formula  symmetry  case  method  remark  threshold H ion energy for any lasting displacement damage [eV]  threshold He ion energy for any lasting displacement damage [eV]  threshold B ion energy for any lasting displacement damage [eV]  threshold F ion energy for any lasting displacement damage [eV]  threshold Ar ion energy for any lasting displacement damage [eV]  threshold As ion energy for any lasting displacement damage [eV]
aluminum arsenide AlAs  F-43m  knocked-on aluminum atom, PKA bonded to 4 As, 144-atom supercell, 0 K, recoil along [0.27 -0.77 1], 48° from the direction to a bonded neighbor, impact parameter 1.0 Å relative to the Al atom 3.9 Å ahead  r2SCAN molecular dynamics  not checked against measurements; from the kinematics of one head-on collision with a free atom  74.9  23.1  12.7  10.7  10.8  13.4